Calculated properties

CdHg₂SnTe₄ (I-4)
functional: vdW-DF-cx
V/N: 37.5 Å3/atom

Ra₂PdO₃ (Immm)
functional: HISS
V/N: 18.5 Å3/atom